Simulation summary

NiAg3 intermetallic (Pm-3m) by EAM (force field) → volume 16 Å³ per atom
hafnium titanium oxide Hf2TiO6 (P-3m1) by DFT-r2SCAN → formation energy -3.6 eV per atom
wolframite-type ZnWO4, +1.5% uniaxial strain along [100] by GW (G0W0 from PBE) → calculated smallest direct gap 4.374 eV
ScCu2InO4 (P-3m1), +3% biaxial strain in the (0001) plane, other dimensions held by DFT-r2SCAN → calculated band gap 0.9 eV
half-Heusler LuNiBi (F-43m) by DFT-PBEsol (remark: without LO-TO splitting) → highest zone-center phonon 184 cm⁻¹
rock-salt AgBr (Fm-3m) by GFN1-xTB (tight binding) → elastic constant C44 6.21 GPa, Poisson's ratio (Hill average) 0.407, longitudinal speed of sound in a polycrystal 3.341 km/s, transverse speed of sound in a polycrystal 1.322 km/s, elastic Debye temperature 152.2 K; vs measured: C44 = 7.24 GPa (NaCl type, single crystal, 300 K, adiabatic), Poisson's ratio = 0.401 (treated as isotropic solid), longitudinal speed of sound = 3.06 km/s (low temperature, LA phonon velocity near zone centre), Debye temperature = 144 K (298 K, calorimetric, room temperature fit)
ScGe2GaTe5 (P3m1), on the lattice of ScGe2SbTe5 by DFT (LDA) → density of states within about 0.2 eV of the Fermi level 0.421 states/eV per atom
CuPd2AuSn2 intermetallic (P-3m1), at 5 GPa by DFT-r2SCAN → volume 17 Å³ per atom
ordered Mo0.5W0.5S2, freestanding sheet, +1.5% biaxial strain in its plane by DFT-PBEsol → energy relative to the unstrained cell 6.543 meV/atom, mean in-plane stress, positive in tension 2.538 N/m
Bi2Sb4Se6Te3, sheet, -1.2% biaxial strain in its plane by HSE06@PBE → calculated band gap 1.3 eV
titanium niobium tantalum silicide TiNbTa2Si8 (C222), -1.2% biaxial strain in the (010) plane by PET-OMat-S (machine-learned potential) → energy relative to the unstrained cell 5.955 meV/atom, mean in-plane stress, positive in tension -5.552 GPa
Si2C3 (R3m), at 12 GPa by DFT-PBEsol → calculated band gap 0.0 eV